When PbSn3Si2 (space group Imm2, no. 44) ((100) in-plane biaxial strain of +1.2%) is calculated with r²SCAN (remark: without LO-TO splitting), the highest phonon wavenumber at q = 0 (without LO–TO splitting) is 319 cm⁻¹.